{"compound": "Heusler SnHfPd2", "space_group": "Fm-3m", "system": "neutral palladium vacancy (V(Pd)), palladium-rich environment", "method": "r2SCAN", "formation energy before relaxation [eV]": 1.23, "total magnetic moment change ΔM [μB]": 0.0}
{"compound": "YRu2Si2", "space_group": "I4/mmm", "system": "neutral Y vacancy, Y-rich", "method": "r2SCAN", "formation energy before relaxation [eV]": 5.13, "total magnetic moment change ΔM [μB]": 0.0}
{"compound": "tetragonal Ti2SrBaO6", "space_group": "P4/mmm", "system": "neutral oxygen vacancy (V(O)), 1d site (0.5, 0.5, 0.5), under O-rich conditions", "method": "r2SCAN", "formation energy before relaxation [eV]": 6.31, "total magnetic moment change ΔM [μB]": 0.0}
{"compound": "orthorhombic Ir3Y2Ge5", "space_group": "Ibam", "system": "neutral germanium vacancy (V(Ge)), Wyckoff position 8g (0, 0.22, 0.25), Ge-rich limit", "method": "r2SCAN", "formation energy before relaxation [eV]": 2.12, "total magnetic moment change ΔM [μB]": 0.0}